Sr<sub>4</sub>Ti<sub>3</sub>O<sub>10</sub> in the Ruddlesden-Popper structure with potassium on strontium sites and tantalum on titanium sites (2 K and 2 Ta in 2 formula units), stress-free C2 structure, lowest-energy arrangement identified | r²SCAN+rVV10 (remark: not checked against measurements; the Ruddlesden-Popper cell can't hold tilts that may lower it) | mean bond distance around Ta: 1.974 Å | shortest Ta–X bond (X = any bonded atom): 1.884 Å | effective number of neighbours coordinating tantalum: 5.8 | Δr<sub>max</sub>(Ta) from the ideal site: 0.14 Å | Δr<sub>max</sub>(O) from the ideal site: 0.33 Å